formula	symmetry	system	method	remark	result
interstitial H in amorphous In-Ge oxide (In:Ge = 5:1)	-	155-atom sample no. 5, Fermi level at the conduction band minimum, against ½H2	DD-PBE0	a learned potential made the glass; the activation energy is too high, to judge by measurements on In-Ga-Zn oxides	lowest formation energy plus long-range migration barrier (charge +1) 0.02 eV
zirconium carbide ZrC	Fm-3m	solute Mn atoms, chemical potentials bounded by the elemental phases or spontaneous vacancy formation, competing compounds not considered	DFT-r2SCAN	not checked against measurements	equilibrium activation energy of diffusion as an interstitial, from its most stable site (Zr-rich) 4.22 eV; equilibrium activation energy of diffusion as an interstitial, from its most stable site (C-rich) 5.36 eV
the gas-phase protolysis MoH2Cp2 + CH3CH(CH3)OH → MoH(CH3CH(CH3)O)Cp2 + H2	-	-	ωB97M-V//ωB97X-D3(BJ)	this method missed its lab check on transition metals' reaction enthalpies	reaction enthalpy at 298 K 29.3 kJ/mol; Gibbs energy of reaction at 100 °C and 1 bar 53.4 kJ/mol; Gibbs energy of reaction at 200 °C and 1 bar 60.0 kJ/mol; Gibbs energy of reaction at 300 °C and 1 bar 66.5 kJ/mol; Gibbs energy of reaction at 400 °C and 1 bar 72.8 kJ/mol
rhombohedral AlLaO3	R-3c	complex of the aluminum vacancy and silicon substituting for aluminum, charge -2, atom: Si with 6 O at 1.71 to 1.84 Å, part of the defect	r2SCAN ΔSCF	such values missed their lab check; the frozen core may make Si's shifts 10 to 20% too large	core-level Si 2p binding-energy shift (relative to Si on Al's site at charge +1) -0.54 eV; initial-state part of the Si 2p shift (relative to Si on Al's site at charge +1) -0.55 eV; final-state (screening) part of the Si 2p shift (relative to Si on Al's site at charge +1) 0.01 eV
rutile GeO2	P42/mnm	Rh on Ge's site, in its lowest form at each charge	DD-r2SCAN	the supercell may bias an open shell's anisotropy; not checked against measurements	lowest principal value of the elastic dipole (positive if it expands the crystal) (charge 0) 4.3 eV; middle principal value of the elastic dipole (positive if it expands the crystal) (charge 0) 5.1 eV; highest principal value of the elastic dipole (positive if it expands the crystal) (charge 0) 11.5 eV
rutile O2Sn	P42/mnm	complex of zinc substituting for tin and tantalum substituting for tin, charge 0, spin 1/2, about Cs symmetry, nucleus: Sn with 6 O at 2.03 to 2.09 Å, 4.82 Å from the atom with the most spin, mean of 2 alike	PBEsol on HSE06 geometries	the isotropic part lacks core polarization	isotropic ¹¹⁹Sn hyperfine coupling a 32.7 MHz; axial ¹¹⁹Sn hyperfine coupling b (A∥ = a + 2b) -0.34 MHz
wurtzite GaN	P63mc	Au on Ga's site, charge 0, spin 1, about Cs symmetry, nucleus: Ga with 4 N at 1.93 to 1.95 Å, 3.32 Å from the atom with the most spin, mean of 2 alike	r2SCAN on HSE06 geometries	the ground state is unsure; the sign means little, as η is near 1	quadrupole coupling eQVzz/h of ⁶⁹Ga 5.44 MHz
V_N near the Si3N4/Al0.25Ga0.75N interface on the polar faces of Al0.25Ga0.75N	-	5.5 Å inside a-Si3N4, from interface 1, the metal face (0001) of Al0.25Ga0.75N against Si3N4, at a 3-fold Si-coordinated site	DFT-HSE06	one site in one model; a metastable level; the defect moves or rebonds away from this site; this method missed its lab check; includes rebonding	vertical level above valence band of Al0.25Ga0.75N (charge 0 to -1) 3.11 eV; relaxation energy after the vertical transition (charge 0 to -1) 1.21 eV; vertical level above valence band of Al0.25Ga0.75N (charge -1 to 0) 0.68 eV; relaxation energy after the vertical transition (charge -1 to 0) 1.22 eV; mass-weighted displacement ΔQ between the charge states (0/-1) 4.9 amu^½ Å
cleavage of Si3H8* into SiH3SiHSiH3* + H* on a Mo3Si(110) slab terminated by Si and pre-covered by 3.7 PF3 per nm²	-	1.35 nm² surface supercell	harmonic transition-state theory on rev-vdW-DF2	this method missed its lab check on clean surfaces' barriers; the layer rearranges into a higher form than its reference, and a lower one may exist; the barrier may be too high, as the path starts above the reactants' lowest state	log10 of the forward rate constant in s⁻¹ (200 °C) 4.6; log10 of the forward rate constant in s⁻¹ (300 °C) 6.1; log10 of the forward rate constant in s⁻¹ (400 °C) 7.2; log10 of the backward rate constant in s⁻¹ (300 °C, per site at unit coverages) 4.0
amorphous InGaZnO4 with 6.9 OH/nm²	-	band of the bend of OH bonded to Ga (the higher in wavenumber of 2 such; one mode per cell) at the reacting site before the step O-H* + HfCl4 → O-HfCl3* + HCl, 1.2 nm² supercell	rev-vdW-DF2	not checked against measurements; one small patch, and a learned potential made the glass	infrared intensity (per cell, field normal to the surface) 11 km/mol
α-cristobalite SiO2(101) with 4.9 single silanols per nm²	-	C atom (in a molecule with no bond to the surface; bonded to 3 H and C; one of 6 alike) of intact adsorbed Mo(NtBu)2(NMe2)2, coverage 0.61 per nm²	HSE06 ΔSCF on r2SCAN+rVV10 geometries	not checked against measurements	core-level C 1s binding-energy shift (relative to C bonded to 3 H and C in gaseous Mo(NtBu)2(NMe2)2) 0.59 eV
Zn(OH)(H2O)2–TeH + H2O (aqueous Zn–Te cleavage, ZnTe cluster model)	-	hydrolysis in pure water, 3 additional explicit water molecules	ωB97M-V/SMD//B3LYP-D4	this method missed its lab check; the vibrations don't confirm a saddle; includes the metal's uptake of water; the metal may hold too few waters	electronic energy of the transition state relative to the separated reactants (Zn-Te breaks) -21.1 kJ/mol